compound  space group  case  theory  remark  result
MoTa2  P4/mmm, No. 123  -  r2SCAN meta-GGA  -  density of states within about 0.2 eV of the Fermi level 0.885 states/eV per atom; Drude plasma energy (mean over directions) 6.767 eV; Drude plasma energy (in the basal plane) 7.469 eV; Drude plasma energy (along c) 5.080 eV; resistivity times mean free path, ρλ (mean over directions) 6.905 10⁻¹⁶ Ω m²; resistivity times mean free path, ρλ (in the basal plane) 5.617 10⁻¹⁶ Ω m²
Sn2InMgBa  I-4m2, No. 119  -  r2SCAN meta-GGA  -  density of states within about 0.2 eV of the Fermi level 0.358 states/eV per atom
AlTa2C  R-3m, No. 166  -  DFT-LDA  -  density of states within about 0.2 eV of the Fermi level 0.628 states/eV per atom; mean Fermi velocity 4.147 10⁵ m/s
GaTiMg2  P4/mmm, No. 123  -  HSE06 hybrid DFT  -  density of states within about 0.2 eV of the Fermi level 0.427 states/eV per atom; mean Fermi velocity 4.707 10⁵ m/s; shear modulus (Hill average) 51.40 GPa; Young's modulus (Hill average) 125.7 GPa; elastic constant C11 117.5 GPa; elastic constant C12 71.69 GPa
SnSr2SiGe  Pm, No. 6  -  PBEsol+D3  -  density of states within about 0.2 eV of the Fermi level 0.346 states/eV per atom
RhMg2  I4/mcm, No. 140  -  BEEF-vdW  -  density of states within about 0.2 eV of the Fermi level 0.357 states/eV per atom
InZnSrSi2  Imm2, No. 44  -  N12  -  density of states within about 0.2 eV of the Fermi level 0.237 states/eV per atom
Ir2Zr2La  I4/mmm, No. 139  P = 3 GPa  MS2  -  density of states within about 0.2 eV of the Fermi level 0.722 states/eV per atom
V2NbC2  R-3m, No. 166  -  DFT-LDA  -  density of states within about 0.2 eV of the Fermi level 0.514 states/eV per atom
Zr2Cd  I4/mmm  -  DFT-LDA  -  density of states within about 0.2 eV of the Fermi level 0.762 states/eV per atom; mean Fermi velocity 3.706 10⁵ m/s
Pt2Sc3Mg  P4/mmm, No. 123  -  HSE06 hybrid DFT  -  density of states within about 0.2 eV of the Fermi level 0.391 states/eV per atom; shear modulus (Hill average) 50.84 GPa; Young's modulus (Hill average) 128.4 GPa; elastic constant C11 184.1 GPa; elastic constant C12 78.41 GPa; elastic constant C13 58.76 GPa
AuCo4Sc  F-43m, No. 216  -  WC  doubtful  density of states within about 0.2 eV of the Fermi level 1.316 states/eV per atom
LaNi2Mg  R-3m  -  r2SCAN meta-GGA  -  density of states within about 0.2 eV of the Fermi level 0.601 states/eV per atom; mean Fermi velocity 3.634 10⁵ m/s; Drude plasma energy (mean over directions) 3.836 eV; Drude plasma energy (in the basal plane) 4.270 eV; resistivity times mean free path, ρλ (mean over directions) 14.98 10⁻¹⁶ Ω m²; resistivity times mean free path, ρλ (in the basal plane) 12.64 10⁻¹⁶ Ω m²
Sc6Ca2O  Fm-3m, No. 225  -  HSEsol  -  density of states within about 0.2 eV of the Fermi level 1.123 states/eV per atom
La2Ag3Al  Cm  -  HSE06 hybrid DFT  -  density of states within about 0.2 eV of the Fermi level 0.623 states/eV per atom
Sn5GeSi3C  Cm  -3% biaxial strain in the (001) plane  HSE12  -  density of states within about 0.2 eV of the Fermi level 0.023 states/eV per atom; energy relative to the unstrained cell 19.60 meV/atom; mean in-plane stress, positive in tension -4.361 GPa
Ca2Ni  I4/mcm  -  BEEF-vdW  -  density of states within about 0.2 eV of the Fermi level 0.693 states/eV per atom
Cr3N  P6_322, No. 182  ε_biax = -4.5% in the (0001) plane, all other strains zero  r²SCAN+rVV10  -  density of states within about 0.2 eV of the Fermi level 0.775 states/eV per atom; energy relative to the unstrained cell 99.23 meV/atom; mean in-plane stress, positive in tension -39.89 GPa
ZnCdSrSi2  I-4m2, No. 119  -  WC  -  density of states within about 0.2 eV of the Fermi level 0.196 states/eV per atom
AgPd4Sr  F-43m, No. 216  -  BLYP  -  density of states within about 0.2 eV of the Fermi level 0.730 states/eV per atom
SrIrRhSe6  P312  -  PBEsol+SOC  -  density of states within about 0.2 eV of the Fermi level 0.391 states/eV per atom
In3TeIS  P3m1, No. 156  -  HSE06 hybrid DFT  -  density of states within about 0.2 eV of the Fermi level 0.203 states/eV per atom
Sc6Zn2O  Fm-3m, No. 225  cell parameters taken from Mg2Sc6O  HSE06 hybrid DFT  -  density of states within about 0.2 eV of the Fermi level 0.802 states/eV per atom
Co3Si  P63/mmc  +3% biaxial strain in the (10-10) plane, other dimensions held  rSCAN  -  density of states within about 0.2 eV of the Fermi level 1.012 states/eV per atom